DFT results

Calculations on Li2TaNbN2Cl2 in P-6m2 with PBE+D3(BJ) yield a cell volume per atom of 12.7 Å3/atom.

Calculations on CaZn3O4 in C2/m with DFT-LDA yield a cell volume per atom of 10.2 Å3/atom.

With SevenNet-l3i5 (machine-learned potential), we obtain for ZnPtAg$_2$ in P4/mmm, no. 123 (remark: doubtful: it relaxed to a cell whose proportions differ from the given one's by over 8%) a cell volume per atom of 16.8 Å3/atom.

With DFT (r2SCAN), we obtain for Sc$_4$Y$_3$N$_7$ in C2/m, no. 12 (C2/m order with 48% unlike pairs) a cell volume per atom of 12.9 Å3/atom.